Simulation summary

Calculations on In2B2PSb3 in R3m with r2SCAN yield a formation energy from the elements of 0.27 eV/atom.